Simulation summary

Task: estimate the DFT-r2SCAN result for CuAg3In2 (P2/m).
Answer: V/N 17.9 A^3/atom

Task: estimate the DFT-HSE06 result for Cu2CdSiSTe2Se (Cm, No. 8).
Answer: V/N 24.5 A^3/atom

Q: What does DFT-HSE06 give for SrAg2PbS4 (I-42m, No. 121)?
A: The V/N is 23.8 A^3/atom.

Q: What does HSEsol+SOC give for K2Li2STe (P4mm, No. 99)?
A: The V/N is 24.9 A^3/atom.

Q: What does DFT-HSE06 give for ordered Hf0.5Ti0.5Zn (P4mm, No. 99)?
A: The V/N is 17.1 A^3/atom.

Task: estimate the DFT-r2SCAN result for K2HfF4Cl2 (C2/m, No. 12).
Answer: V/N 20.4 A^3/atom

Q: What does PET-MAD-S 1.6 (machine-learned potential) give for MgGeN2 (R3m, No. 160)?
A: The V/N is 11.9 A^3/atom.

Q: What does MACE-MPA-0+D3(BJ) (machine-learned potential) give for YGaAl2N4 (Pmm2) (+3.6% uniaxial strain along [010])?
A: The V/N is 12.3 A^3/atom.